DFT results

FeVSb (No. 194) by DFT-r2SCAN (remark: doubtful) -> spin polarisation near the Fermi level 11.06 %, largest spin moment on one atom 2.146 μB